{"compound": "6H-silicon carbide", "method": "PET-MAD-S 1.6 (machine-learned potential)", "energy relative to the R3m phase [meV atom⁻¹]": -0.23}